DFT results

Formula  Symmetry  Case  Method  Result
C6H12N4O8Sn  P-1, no. 2  -  rVV10  density 1.990 g/cm³; mean distance to the nearest neighbour 1.182 Å; lattice constant b 7.433 Å; lattice constant c 12.57 Å; mean distance from the Sn site to its 4 nearest neighbours 2.189 Å
strontium copper sulfide (SrCu2S2)  I4/mmm, no. 139  -  DFT (PBEsol)  density 5.383 g/cm³; mean distance to the nearest neighbour 2.514 Å; lattice constant a 3.741 Å; lattice constant c 12.29 Å; mean distance from the Cu site to its 8 nearest neighbours 2.506 Å
intermetallic NbZn2In  P4/mmm, no. 123  in the unit cell of NbZn2Al  PET-MAD-S 1.6 (machine-learned potential)  bulk modulus 176 GPa
barium iron oxide (Ba2Fe2O7)  Fd-3m, no. 227  -  r2SCAN meta-GGA  calculated band gap 0.0 eV
C4F6  R-3m, no. 166  at 6 GPa  rVV10  volume 11 Å³ per atom
Pb3Sn2CdTe6  C2/m  -  MACE-MPA-0 (machine-learned potential)  volume 33 Å³ per atom
Fe3Pt2Pd5  P4/mmm  -  DFT (PBEsol)  density of states within about 0.2 eV of the Fermi level 0.892 states/eV per atom; spin polarisation near the Fermi level -32.34 %; largest spin moment on one atom 3.006 μB
chromium hafnium tantalum carbide (Cr3Hf2Ta3C8)  P2/m, no. 10  +3% strain applied along the [001] axis  HISS  density of states within about 0.4 eV of the Fermi level 0.149 states/eV per atom; spin polarisation near the Fermi level 32.99 %; largest spin moment on one atom 2.576 μB
intermetallic MnNi6  C2/m, no. 12  in the unit cell of MnFe6  r2SCAN meta-GGA  density of states within about 0.2 eV of the Fermi level 0.902 states/eV per atom; spin polarisation near the Fermi level -66.25 %; largest spin moment on one atom 3.339 μB
potassium titanium nitride (K2TiN2)  P-3m1, no. 164  -  DFT (PBEsol)  volume 18 Å³ per atom
Nb4HgC2As  P-6m2, no. 187  -  DFT-LDA  density of states within about 0.2 eV of the Fermi level 0.335 states/eV per atom
intermetallic Ta4AlW5  P4/mmm, no. 123  -  DFT (PBEsol)  bulk modulus 252 GPa